Compound & Space group & System & Functional & Result & experimental value \\
\hline
Cs$_{2}$GeI$_{4}$ & No. 139 & - & DFT (PBEsol) & elastic constant C33 27.03 GPa; elastic constant C44 2.36 GPa; Poisson's ratio (Hill average) 0.316 & - \\
MoNi$_{7}$ & No. 187 & - & DFT (PBEsol) & elastic constant C33 427.2 GPa; elastic constant C44 71.40 GPa; Poisson's ratio (Hill average) 0.331; longitudinal speed of sound in a polycrystal 6.189 km/s; transverse speed of sound in a polycrystal 3.111 km/s; elastic Debye temperature 468.1 K & - \\
Ta$_{3}$V$_{2}$CN$_{4}$ & No. 156 & - & DFT (PBEsol) & elastic constant C33 851.8 GPa; elastic constant C44 214.2 GPa; Poisson's ratio (Hill average) 0.225; longitudinal speed of sound in a polycrystal 7.342 km/s; transverse speed of sound in a polycrystal 4.373 km/s; elastic Debye temperature 670.8 K & - \\
SnSi$_{5}$ & No. 155 & cell parameters taken from GeSi$_{5}$ & DFT (r2SCAN) & elastic constant C33 243.6 GPa; elastic constant C44 43.85 GPa; Poisson's ratio (Hill average) 0.276; longitudinal speed of sound in a polycrystal 7.394 km/s; transverse speed of sound in a polycrystal 4.112 km/s; elastic Debye temperature 498.3 K & - \\
triiodoborane & No. 176 & at a pressure of 8 GPa & r2SCAN+D3(BJ) & elastic constant C33 74.38 GPa; elastic constant C44 17.07 GPa; Poisson's ratio (Hill average) 0.279 & - \\
CoCN2 & P63/mmc & - & DFT (r2SCAN) & elastic constant C33 594.0 GPa; elastic constant C44 50.94 GPa; Poisson's ratio (Hill average) 0.316; longitudinal speed of sound in a polycrystal 7.739 km/s; transverse speed of sound in a polycrystal 4.016 km/s; elastic Debye temperature 647.0 K & - \\
germanium(II) bromide & No. 164 & - & DFT-LDA & elastic constant C33 26.88 GPa; elastic constant C44 8.18 GPa; Poisson's ratio (Hill average) 0.280 & - \\
BaSbAsO$_{6}$ & No. 149 & - & DFT (r2SCAN) & elastic constant C33 132.5 GPa; elastic constant C44 38.34 GPa; Poisson's ratio (Hill average) 0.301; longitudinal speed of sound in a polycrystal 5.694 km/s; transverse speed of sound in a polycrystal 3.036 km/s; elastic Debye temperature 412.4 K & - \\
LiAg$_{2}$NbSe$_{4}$ & No. 111 & - & DFT (r2SCAN) & elastic constant C33 28.14 GPa; elastic constant C44 3.92 GPa; Poisson's ratio (Hill average) 0.289 & - \\
Na$_{2}$BeGeP$_{2}$ & No. 156 & - & N12 & elastic constant C33 64.58 GPa; elastic constant C44 9.36 GPa; Poisson's ratio (Hill average) 0.265 & - \\
Ca$_{3}$CuN$_{2}$O & No. 123 & - & hybrid DFT (HSE06) & elastic constant C33 236.6 GPa; elastic constant C44 45.49 GPa; Poisson's ratio (Hill average) 0.293; longitudinal speed of sound in a polycrystal 6.601 km/s; transverse speed of sound in a polycrystal 3.573 km/s; elastic Debye temperature 481.9 K & - \\
NbMoInC & No. 164 & - & DFT (PBEsol) & elastic constant C33 299.3 GPa; elastic constant C44 108.7 GPa; Poisson's ratio (Hill average) 0.268; longitudinal speed of sound in a polycrystal 5.913 km/s; transverse speed of sound in a polycrystal 3.331 km/s; elastic Debye temperature 448.4 K & - \\
Ba$_{2}$Ni$_{2}$Pd$_{2}$Sb$_{3}$ & No. 119 & - & DFT (PBEsol) & elastic constant C33 124.5 GPa; elastic constant C44 24.70 GPa; Poisson's ratio (Hill average) 0.333; longitudinal speed of sound in a polycrystal 3.880 km/s; transverse speed of sound in a polycrystal 1.942 km/s; elastic Debye temperature 226.1 K & - \\
ordered Ge$_{0.2}$Si$_{0.8}$ & No. 141 & - & DFT (r2SCAN) & elastic constant C33 159.9 GPa; elastic constant C44 79.45 GPa; Poisson's ratio (Hill average) 0.208; Vickers hardness (empirical estimate) 10.07 GPa; longitudinal speed of sound in a polycrystal 7.794 km/s; transverse speed of sound in a polycrystal 4.731 km/s & Ge0.2Si0.8 (alloy, Fd-3m): Poisson's ratio 0.235 (polycrystal, n-type, ball milled and hot pressed), nanoindentation hardness 13.7 GPa (polycrystal, n-type, ball milled, spark plasma sintered) \\
La$_{2}$GeBr$_{2}$ & No. 164 & cell parameters taken from La$_{2}$SiBr$_{2}$ & r2SCAN+D3(BJ) & elastic constant C33 26.30 GPa; elastic constant C44 10.67 GPa; Poisson's ratio (Hill average) 0.262 & - \\
RhTeBr & P3m1 & - & rev-vdW-DF2 & elastic constant C33 26.95 GPa; elastic constant C44 10.50 GPa; Poisson's ratio (Hill average) 0.289 & - \\
ZrAgSn & No. 189 & cell parameters taken from ZrAgAl & DFT (PBEsol) & elastic constant C33 205.2 GPa; elastic constant C44 65.38 GPa; Poisson's ratio (Hill average) 0.396; longitudinal speed of sound in a polycrystal 5.045 km/s; transverse speed of sound in a polycrystal 2.094 km/s; elastic Debye temperature 267.5 K & - \\
InHBr$_{2}$ & No. 140 & - & DFT (PBEsol) & elastic constant C33 14.37 GPa; elastic constant C44 6.71 GPa; Poisson's ratio (Hill average) 0.333; longitudinal speed of sound in a polycrystal 2.404 km/s; transverse speed of sound in a polycrystal 1.202 km/s; elastic Debye temperature 135.8 K & - \\
Rh$_{3}$Ni$_{3}$Ru$_{2}$Al$_{8}$ & No. 123 & - & DFT (PBEsol) & elastic constant C33 315.4 GPa; elastic constant C44 126.1 GPa; Poisson's ratio (Hill average) 0.285; longitudinal speed of sound in a polycrystal 6.708 km/s; transverse speed of sound in a polycrystal 3.677 km/s; elastic Debye temperature 523.8 K & - \\
Ta$_{2}$NbSiC$_{4}$ & No. 156 & - & DFT (PBEsol) & elastic constant C33 322.9 GPa; elastic constant C44 54.45 GPa; Poisson's ratio (Hill average) 0.343; longitudinal speed of sound in a polycrystal 6.069 km/s; transverse speed of sound in a polycrystal 2.970 km/s; elastic Debye temperature 423.0 K & - \\
CsHgScCl$_{6}$ & No. 149 & - & hybrid DFT (HSE06) & elastic constant C33 15.14 GPa; elastic constant C44 5.13 GPa; Poisson's ratio (Hill average) 0.368; longitudinal speed of sound in a polycrystal 2.563 km/s; transverse speed of sound in a polycrystal 1.172 km/s; elastic Debye temperature 120.7 K & - \\
ScPt6Ga & P4/mmm & - & DFT (r2SCAN) & elastic constant C33 311.0 GPa; elastic constant C44 100.8 GPa; Poisson's ratio (Hill average) 0.340; longitudinal speed of sound in a polycrystal 4.410 km/s; transverse speed of sound in a polycrystal 2.172 km/s; elastic Debye temperature 292.1 K & - \\
LaMo$_{2}$SiGeC & No. 99 & - & DFT (PBEsol) & elastic constant C33 282.5 GPa; elastic constant C44 92.02 GPa; Poisson's ratio (Hill average) 0.247; longitudinal speed of sound in a polycrystal 6.467 km/s; transverse speed of sound in a polycrystal 3.750 km/s; elastic Debye temperature 488.9 K & - \\
BeCaO$_{2}$ & No. 122 & - & DFT (r2SCAN) & elastic constant C33 129.5 GPa; elastic constant C44 83.93 GPa; Poisson's ratio (Hill average) 0.321; longitudinal speed of sound in a polycrystal 8.014 km/s; transverse speed of sound in a polycrystal 4.117 km/s; elastic Debye temperature 633.7 K & - \\